Calculated properties

1. Cs2Cr7O16 [P-42m]: r2SCAN meta-GGA density 2.99 g/cm³, cohesive energy 4.98 eV/atom
2. lanthanum ruthenium iodide LaRuI [P-3m1]: vdW-DF-cx density 6.60 g/cm³, energy above competing phases 106 meV/atom, states at Fermi level 0.77 per eV per atom
3. lead orthoarsenate [C2]: DFT (PBE) density 6.90 g/cm³, energy above competing phases 12 meV/atom, cohesive energy 4.36 eV/atom; vs lab value: Pb3(AsO4)2 (phase not stated): density = 7.8 g/cm³ (given as specific gravity)
4. sodium beryllium tin sulfide Na2BeSnS4 [Pc]: r2SCAN meta-GGA density 2.75 g/cm³, energy above competing phases 51 meV/atom, cohesive energy 3.66 eV/atom
5. sodium calcium oxide Na2CaO2 [C2/c]: r2SCAN meta-GGA density 2.51 g/cm³, cohesive energy 3.96 eV/atom
6. iridium ditelluride [Pa-3]: DFT (PBE) density 10.62 g/cm³, energy above competing phases 76 meV/atom, cohesive energy 4.26 eV/atom, states at Fermi level 0.84 per eV per atom; vs lab value: IrTe2 (P-3m1): density = 10.3 g/cm³ (X-ray density)
7. Mn2O(CN2) [P-6m2]: r2SCAN meta-GGA density 4.21 g/cm³, cohesive energy 5.20 eV/atom
8. BaCaTm2O5 [Cmcm]: DFT (PBE) density 7.19 g/cm³, energy above competing phases 27 meV/atom
9. AcAgAs2 [P4/nmm]: r2SCAN meta-GGA density 8.26 g/cm³, cohesive energy 3.91 eV/atom, states at Fermi level 0.222 per eV per atom
10. AlO6PSi [I222]: DFT (PBE) density 1.72 g/cm³, energy above competing phases 56 meV/atom, cohesive energy 5.98 eV/atom
11. ZrIr2Be intermetallic [Fm-3m]: r2SCAN meta-GGA density 13.66 g/cm³, states at Fermi level 0.04 per eV per atom
12. WNiB2 [Pnma]: DFT (PBE) density 11.84 g/cm³, energy above competing phases 16 meV/atom, cohesive energy 6.75 eV/atom, states at Fermi level 0.24 per eV per atom
13. rubidium copper oxide RbCuO2 [Cmcm]: r2SCAN+rVV10 density 3.98 g/cm³, energy above competing phases -61 meV/atom, cohesive energy 3.82 eV/atom
14. Mn4Pd5Sn4 intermetallic [P-4m2]: r2SCAN meta-GGA density 8.47 g/cm³, energy above competing phases 35 meV/atom, cohesive energy 3.96 eV/atom, states at Fermi level 0.46 per eV per atom
15. TmPt4Tl intermetallic [F-43m]: r2SCAN meta-GGA density 17.49 g/cm³, energy above competing phases 69 meV/atom, states at Fermi level 0.52 per eV per atom
16. SbBrF2 [P21/c]: r2SCAN+D4 density 4.70 g/cm³, energy above competing phases 26 meV/atom
17. LaPt3Si [P4mm]: r2SCAN meta-GGA density 13.33 g/cm³, energy above competing phases -51 meV/atom, cohesive energy 6.30 eV/atom, states at Fermi level 0.62 per eV per atom
18. manganese iron boride MnFeB [P4/mbm]: r2SCAN meta-GGA density 7.04 g/cm³, energy above competing phases 83 meV/atom, cohesive energy 4.92 eV/atom, states at Fermi level 0.49 per eV per atom
19. beryllium manganese oxide BeMn2O4 [I41/amd]: r2SCAN+U density 4.64 g/cm³, energy above competing phases 100 meV/atom
20. thorium uranium oxide Th3UO8 [R-3m]: r2SCAN meta-GGA density 10.21 g/cm³, energy above competing phases 7 meV/atom, cohesive energy 7.89 eV/atom
21. lanthanum molybdenum nitride LaMoN3 [R3c]: r2SCAN meta-GGA density 7.00 g/cm³, cohesive energy 5.88 eV/atom
22. Li3AlSiO5 [Cm]: r2SCAN meta-GGA density 3.41 g/cm³, energy above competing phases 106 meV/atom, cohesive energy 5.45 eV/atom
23. Ac2AsHO2 [Imm2]: r2SCAN meta-GGA density 7.77 g/cm³, energy above competing phases -21 meV/atom, cohesive energy 5.44 eV/atom
24. manganese tantalum oxide Mn2Ta2O9 [P1]: r2SCAN+U density 7.13 g/cm³, energy above competing phases 33 meV/atom